Simulation summary

Within r2SCAN+rVV10, Pu<sub>2</sub>PbKCl<sub>8</sub> [Pmmm] is found to have a plutonium site moment of 5.17 μB.
Cu<sub>5</sub>Cs<sub>3</sub>O<sub>4</sub> [P2<sub>1</sub>/c] was studied in r2SCAN meta-GGA, where its effective hole mass parallel to a equals 4.3 m0 and its hole effective mass along the b axis equals 4.8 m0.
LiCrV(P2O7)2 [P1] was studied in HSE06 hybrid DFT, where its maximum absolute local magnetic moment on Cr (atomic-sphere integration) equals 2.45 μB and its maximum absolute local magnetic moment on V (atomic-sphere integration) equals 0.80 μB.
Within r2SCAN+U+rVV10, Mo<sub>2</sub>KO<sub>2</sub>Cl<sub>6</sub> [C2/m] is found to have an average K Bader charge of 0.86 e, an average Mo Bader charge of 2.27 e, an average O Bader charge of -1.01 e and an average Cl Bader charge of -0.56 e.
Within r2SCAN meta-GGA, La<sub>2</sub>CF<sub>2</sub> [P-3m1] is found to have an electron effective mass for density of states calculations of 1.7 m0, an effective density of states for electrons at room temperature of 5.6e+19 cm^-3, an E<sub>CB2</sub> − E<sub>CB1</sub> of 1.83 eV, an effective mass of holes of 5.8 m0, a valence band DOS mass of 12 m0 and a N<sub>v</sub> at room temperature of 1e+21 cm^-3.
Mn<sub>3</sub>OF<sub>5</sub> [C2/m] was studied in HSE06 hybrid DFT, where its calculated band gap in one spin channel equals 6.41 eV.
Within r2SCAN+rVV10, C<sub>22</sub>H<sub>16</sub>O<sub>2</sub> [Pc] is found to have a number of electrons in occupied 2p states per C atom of 2.8, an occupied C 2p band centre relative to the VBM of -4.93 eV, a number of electrons in occupied 1s states per H atom of 0.7, an occupied H 1s band centre relative to the VBM of -5.83 eV, a number of electrons in occupied 2p states per O atom of 4.5 and an occupied O 2p band centre relative to the VBM of -4.44 eV.
Pd<sub>3</sub>NbMg<sub>2</sub> [P4/mmm] was studied in r2SCAN meta-GGA, where its distance between the nearest magnesium and palladium atoms equals 2.73 angstrom and its distance between the nearest niobium and palladium atoms equals 2.83 angstrom.